Calculated properties

AlCl4(ads) → AlCl3(ads) + Cl(ads) on Al/Cu-terminated θ-CuAl2(101) / optB88-vdW//rev-vdW-DF2 (remark: this method puts whole depositions too far uphill) / energy of reaction with all species adsorbed separately -0.50 eV
reaction Hf(CpH)Cl* → Hf(CpH)* + Cl* on Hf/N-terminated HfN(100) / rev-vdW-DF2 (remark: this method puts whole depositions too far uphill) / energy of reaction with all species adsorbed separately 0.60 eV
reaction Al(acac)Cl* → Al(acac)* + Cl* on Al-terminated NiAl(100), acac: acetylacetonate / rev-vdW-DF2 (remark: this method puts whole depositions too far uphill) / energy of reaction with all species adsorbed separately 0.44 eV
Langmuir–Hinshelwood step cyclo[CCHCHCHCHCH](a) + O(a) → cyclo[CCCHCHCHCH](a) + OH(a) over Rh(100) / rev-vdW-DF2 (remark: not checked against measurements) / energy of reaction with all species adsorbed separately -0.08 eV
surface reaction IrCl_ad → Ir_ad + Cl_ad on N/Ir(111) (N precoverage 3.9 atoms nm⁻²), supercell area of 1.03 nm² / r2SCAN+rVV10//rev-vdW-DF2 (remark: this method puts whole depositions too far uphill) / energy of reaction with all species adsorbed separately 1.03 eV
non-crystalline TiSi2O6, reaction Si-O + H2O → Si-OH + H-O of one molecule with one Si-O bond, one reaction site chosen for a low transition state: 1.61 Å bond, attacked Si 4-fold coordinated by O, leaving O linked to 1 Si and 2 Ti, making angles of 111° and 138° with the bond / r2SCAN+rVV10 (remark: this method missed its lab check on reaction energies; a learned potential made the glass; other bonds change too; the search is unsure in glasses with a metal; the attacked bond doesn't fully break; counted from a lower form of the glass) / net reaction energy E_rxn (reference: molecule in vacuum and empty glass matrix, negative values favorable) -0.49 eV
reaction CH4* → CH3* + H* on Si-terminated tetragonal MoSi2(112) precovered with 6.5 CH3 per nm², supercell area of 1.24 nm² / optB88-vdW//rev-vdW-DF2 (remark: not checked against measurements; the surface itself rearranges; the layer rearranges into a higher form than its reference, and a lower one may exist; an adsorbed state may be short-lived; the layer has a lower arrangement that the search missed; may include a further rebuilding of the surface) / energy of reaction with all species adsorbed separately 0.79 eV
CH3NCH2_ads → CH3NCH_ads + H_ads on aluminum-terminated Ni2Al3(10-11) / optB88-vdW//rev-vdW-DF2 (remark: not checked against measurements) / energy of reaction with all species adsorbed separately -0.17 eV